Computed values

## a-InGaZnO4, O atom (neighbours Ga at 1.86 Å (which has 5 O), In at 2.02 Å (6 O), In at 2.11 Å (6 O)), melt-quench model no. 6, without defects, 1 eV smearing, energy calibration from the experimental ZnO peak position
r²SCAN with half a core hole results
remark: such values missed their lab check; a learned potential made the glass
rising-edge energy at 0.25 Mb in the O K-edge absorption spectrum: 531.67 eV
O K-edge absorption centroid position in the 528–548 eV window: 538.98 eV
O K-edge XAS peak position (1st of 3 peaks): 533.7 eV
photon energy of O K-edge absorption peak 2 of 3: 539.2 eV
photon energy at the 3rd of 3 O K-edge absorption maxima: 545.5 eV